First-principles data

r2SCAN on r2SCAN+rVV10 geometries gives a C atom (bonded to N and 3 C; one of 2 alike) of intact adsorbed W(NtBu)2(NMe2)2 on bare Ru(0001) (coverage 0.63 per nm²) (remark: partly dissociated, with a bond stretched by over 18%; at best metastable, as a reacted form is lower) a Bader atomic charge q(C) in the electronic ground state of 0.38 e, a q_Bader(C) with the core hole (hole charge included) of -0.69 e, an adsorbate's uptake of Bader electrons in response to core ionisation (overstates the charge transfer) of 0.66 and an initial-state ΔBE(C 1s) range across like atoms (max − min) of 0.34 eV.
ωB97M-V//ωB97X-D3(BJ) predicts that the gas-phase dissociation RhCp(vtms)(CO)⁺ → RhCp(CO) + SiMe3(vinyl)⁺ (vtms: vinyltrimethylsilane) (remark: not checked against measurements; a ground state's spin is unsure) has a ΔE of dissociation at 0 K of 4.30 eV.
r2SCAN molecular dynamics gives a recoiling Al atom in AlSb in F-43m (bonded to 4 Sb, 144-atom cell at 0 K, kicked along [-1 0.15 0.55], 46° from pointing at a bonded neighbour, on a line that passes 1.2 Å from the Sb atom 5.0 Å ahead) (remark: not checked against measurements) a stored energy E_stored of the relaxed displacement damage from a primary knock-on atom of 20.6 eV of 4.64 eV.
ωB97M-V//ωB97X-D3(BJ) predicts that the gas-phase formation of Ir(PH2)F5 and HF from IrF6 and PH3 by protonolysis (remark: this method missed its lab check on activation energies; strong spin-orbit coupling is left out) has a relative enthalpy of the transition state at 298 K, quartet path, step 1/2, versus separated reactants of -49.5 kJ/mol.
r2SCAN gives chromium interstitial migration in titanium monosilicide in Pnma (lattice constants b < c < a) a Bader charge on Cr in the most stable configuration of -0.41 e, a magnetic moment of Cr in the lowest-energy state of 0.26 Bohr magnetons, a ΔV_rel (ground state) of 16.9 Å³, a d_min(Cr-Ti) in the lowest-energy configuration of 2.26 angstrom and a d_min(Cr-Si) in the lowest-energy configuration of 2.28 angstrom.
r2SCAN+rVV10 gives a surface Ti atom (bonded to 7 Si, and to F of the adsorbate; level with the adsorbate-free surface's top heavy atom) beside reacted SF4 (split into S (on Si and Ti), 3 × F (on Ti) and F (on Si and Ti)) on bare C54-TiSi2(001) (coverage 0.64 per nm²) (remark: the thin slab distorts; the surface is metastable, as it has a lower form; other products may be lower) a Ti-Si bond length (min) of 2.57 angstrom, a max. Ti-Si bond distance of 2.77 angstrom and a surface–adsorbate Ti–F bond length of 2.29 angstrom.
RPBE//r2SCAN+rVV10 predicts that the reaction Mg(C5H5)2(g) → MgC5H5* + C5H5* (dissociative adsorption; MgC5H5 goes to the Ga atom and C5H5 to the N atom) at two top atoms that face each other across a trough (bare Ga and bare N) on unpassivated clean GaN(11-20) surface (1.14 nm² slab cell) (remark: not checked against measurements) has an adsorption energy before reaction (negative if bound) of 0.03 eV.
r2SCAN gives a Ga atom (bonded to 4 O; 3.36 Å from the defect) at an O vacancy (charge +2; the missing O was bonded to 3 In; nearest metals In at 2.0 Å, In at 2.3 Å, In at 2.4 Å, Ga at 3.1 Å and Ga at 3.4 Å) in In-Ga-Zn oxide (amorphous, 3:2:1 metal atomic ratio) (remark: not checked against measurements; a learned potential made the glass; without the cell's charged background, about 0.2 eV higher per unit of positive charge; with the core hole its sign may differ) an initial-state Ga 1s core-level binding energy shift relative to the Ga average in the defect-free film of -0.04 eV and a defect-induced initial-state shift in the Ga 1s binding energy of the same atom of 0.23 eV.
PBEsol predicts that Co in P63/mmc (in uniaxial strain normal to (11-20), lateral lattice held) (remark: past the first instability in PBEsol) has a true axial stress σt under 30% tensile strain of 32.5 GPa, a true axial stress σt under 33% tensile strain of 32.6 GPa, a true axial stress σt under 36% tensile strain of 32.9 GPa, a true axial stress σt under 39% tensile strain of 33.1 GPa, a true axial stress σt under 42% tensile strain of 33.6 GPa and a true axial stress σt under 45% tensile strain of 34.2 GPa.
r2SCAN with HSE06 band edges + a hydrogenic model with r2SCAN's band mass gives I on Se's site in MgZn7Se8 in F-43m (an ordered alloy, on the 16e site with 4 Zn neighbours at a mean 2.47 Å, in the growth that favours it most, with chemical potentials relative to the elements of -1.22 eV for I and -1.7 eV for Se) (remark: not converged with the cell's size; not checked against measurements) a formation energy E_f of the defect with charge 0 for a Fermi level at the top of the valence band of 1.50 eV.
harmonic transition-state theory on rev-vdW-DF2 gives the surface reaction SiH2SiH_ads → SiH2_ads + SiH_ads at the Co/Si-terminated (110) surface of CoSi2 (remark: this method missed its lab check on barriers; the barrier may be far too high, as the path may not begin at the reactant's lowest pose; no saddle, as the path falls straight to the products) a log10 of the forward rate coefficient in s⁻¹ at 200 °C of 5.2, a log10 of the forward rate coefficient in s⁻¹ at 300 °C of 6.6, a log10 of the forward rate coefficient in s⁻¹ at 400 °C of 7.6 and a log10 of the site-normalized backward rate constant in s⁻¹ at unit coverages, 300 °C of 7.1.
LAK on r2SCAN geometries predicts that an O atom (bonded to 2 In and 2 Zn; 3.01 Å from the defect) at an O vacancy holding one H (charge +1; as H on metal; the missing O was bonded to 3 Zn; nearest metals Zn at 1.7 Å, Zn at 1.8 Å, Zn at 2.7 Å, Zn at 2.9 Å and Zn at 3.2 Å) in amorphous In-Zn-O with In:Zn = 1:2 (remark: such values missed their lab check; a learned potential made the glass) has a ¹⁷O quadrupole coupling constant (C_Q) of 2.19 MHz.
optB86b-vdW gives a stack of two antiparallel CdCl2 monolayers slipping from the AbC AcB to the AbC BaC stacking sequence (stacking sequence read from the bottom up, capital letters denote anions) (remark: not checked against measurements) an energy per unit length of a shear soliton (FK model) of 0.394 eV/nm, a tensile DW energy (FK model) of 0.679 eV/nm and a FK-model width of a tensile domain boundary of 4.62 nm.
harmonic transition-state theory on r2SCAN+rVV10//rev-vdW-DF2 gives the surface reaction CH3CH2I* → CH3CHI* + H* over Mo(110) in the presence of 2.3 adsorbed acac groups per nm² (1.75 nm² cell, acac: acetylacetonate) (remark: the same calculation in rev-vdW-DF2 missed its lab check on clean surfaces' barriers; the layer has a lower arrangement that the search missed; any barrier to entering the layer is left out) a log10(reaction probability per collision from the gas) at 300 °C, site blocking by the layer ignored of -2.5.
RPBE predicts that diffusion of platinum-site zinc via platinum vacancies in fcc platinum (path: the lowest for long-range travel) (remark: a rival form or path lies close; the same calculation in PBEsol missed its lab check) has an activation volume for migration (positive when the barrier increases with pressure) of 3.4 Å³, a strain derivative of the migration barrier for biaxial strain in the (111) plane (tensile positive), minimum over orientations of -57 meV/%, a strain derivative of the migration barrier for biaxial strain in the (111) plane (tensile positive), maximum over orientations of -15 meV/%, a min. dE_m/dε over orientations (uniaxial stress ∥ [100], tensile ε > 0) of -85 meV/% and a maximum strain derivative of the migration barrier over orientations, uniaxial stress along [100] (tensile strain positive) of 38 meV/%.
HISS predicts that an interstitial H atom near the interface of Si3N4 with GaN(1-100) (host a-Si3N4, depth from interface 2: 4.6 Å, bonded neighbors: 1 N at q = +1, 1 Si at q = -1) (remark: one site in one model; the same calculation in HSE06 missed its lab check) has a U_eff (q = 0) of -4.75 eV.